Calculated properties

CF4 (space group Cmc21), at 2 GPa; HSE06+D3; conduction-band effective mass 0.65 m_e
CsTlIn2ICl3 (space group P1, no. 1), P1 ordered phase, 45% dissimilar pairs; DFT (PBEsol); conduction-band effective mass 0.77 m_e
Mg3Zn2STe4 (space group R3m); HISS; conduction-band effective mass 0.25 m_e
NaO2Br (space group C2/c); DFT (r2SCAN); conduction-band effective mass 0.73 m_e
C22H24S2 (space group P-1, no. 2), P = 0.5 GPa; r²SCAN+D4 (remark: doubtful); conduction-band effective mass 3.32 m_e
NbI5 (space group P-1, no. 2), P = 4 GPa; rev-vdW-DF2 (remark: doubtful); conduction-band effective mass 1.41 m_e
Ag4Ge2S4TeSe (space group Cm, no. 8), +2% (001) biaxial strain, out-of-plane dimension fixed; AM05; conduction-band effective mass 0.09 m_e
C10H8N6 (space group P21, no. 4), P = 1.5 GPa; HISS; conduction-band effective mass 3.35 m_e
ZnAl2O4 spinel; DFT-LDA; conduction-band effective mass 0.35 m_e
Mg4SSe2Te (space group C222, no. 21), uniaxially strained by -0.8% along [001]; DFT (PBEsol); conduction-band effective mass 0.20 m_e
GaNbO4 (space group C2/m); DFT (PBEsol); conduction-band effective mass 1.73 m_e
CaRhO6Br (space group P312, no. 149), in the SrRhO6Br lattice; MS2; conduction-band effective mass 1.60 m_e
KLiNb2S6 (space group R3, no. 146); DFT (r2SCAN); conduction-band effective mass 1.24 m_e
GaAl3BN5 (space group R3m, no. 160); DFT (PBEsol); conduction-band effective mass 0.40 m_e
WO3 (space group Pm-3m); hybrid DFT (HSE06) (remark: doubtful); conduction-band effective mass 0.26 m_e; vs measured: WO3 (P21/c): electron mass 0.9 m_e (298 K, approximate value)
BeCd3S4 (space group I-42m, no. 121), uniaxially strained by +2% along [110]; hybrid DFT (HSE06); conduction-band effective mass 0.21 m_e
Tl4WO5 (space group I4); MGGAC; conduction-band effective mass 0.34 m_e
Sr2BiI (space group Imma, no. 74); DFT (r2SCAN); conduction-band effective mass 0.34 m_e
BNH2 (space group P43212); rVV10; conduction-band effective mass 1.71 m_e
Zn3MnO4 (space group Pmmm, no. 47); HISS; conduction-band effective mass 0.28 m_e
ScGeNO2 (space group Imma, no. 74); DFT (PBEsol); conduction-band effective mass 0.93 m_e
C4Br4S3 (space group P-1, no. 2), +0.75% equibiaxial strain in (010); HSE06+D3 (remark: doubtful); conduction-band effective mass 1.89 m_e
Pb2Zn4SSe5 (space group P3m1); DFT (PBEsol); conduction-band effective mass 1.00 m_e
GeSi5N8 (space group F-43m); GFN1-xTB (tight binding); conduction-band effective mass 0.58 m_e
Ba2CdAs2 (space group Ibam, no. 72); DFT (r2SCAN); conduction-band effective mass 0.54 m_e
Sc2SnTeSe4 (space group P1, no. 1); DFT (r2SCAN) (remark: doubtful); conduction-band effective mass 0.77 m_e
NaBaTiBiO6 (space group F-43m, no. 216), +1% (001) biaxial strain, out-of-plane dimension fixed; SCAN+rVV10 (remark: doubtful); conduction-band effective mass 0.34 m_e
3R-MoSe2, uniaxially strained by -2% along [0001]; r²SCAN+D3(BJ); conduction-band effective mass 0.61 m_e; vs measured: MoSe2 (P63/mmc): electron mass 0.8 m_e (monolayer)
MgIn2Te4 (space group Ama2, no. 40); v2-sregTM; conduction-band effective mass 0.15 m_e
As3InS6 (space group Cmc21, no. 36); DFT (PBEsol); conduction-band effective mass 0.23 m_e
PbTeO3 (space group P21/c, no. 14); DFT (r2SCAN); conduction-band effective mass 0.74 m_e
Hf2ZrSnO8 (space group I-42m, no. 121); DFT (r2SCAN); conduction-band effective mass 0.95 m_e